DFT results

Formula  Case  Functional  Highest occupied state of the slab's upper half relative to the vacuum level [eV]  LUMO energy of the top half of the slab with respect to the vacuum level [eV]
AlN(10-10), with one NH2 on each top Al and one H on each top N, after adsorbing 6.5 HCl per nm²  surface unit cell of 0.93 nm²  HSE06//r2SCAN+rVV10  -6.45  -1.11